{"formula": "ordered AlAs0.8Sb0.2", "sg": "R3m", "case": "on the lattice of Ga5As4Sb", "xc": "GW (G0W0@PBE)", "calculated E_g^dir [eV]": 1.785}
{"formula": "InB3As4", "sg": "P-4m2", "xc": "DFT (r2SCAN)", "calculated E_g^dir [eV]": 0.302}
{"formula": "Ca6Se3O2", "sg": "C2/m", "case": "-0.5% biaxial strain in the (001) plane", "xc": "GW (G0W0@HSE06)", "calculated E_g^dir [eV]": 1.779}
{"formula": "ZnZrPbO5", "sg": "P-1", "xc": "hybrid DFT (HSE06)", "calculated E_g^dir [eV]": 2.710}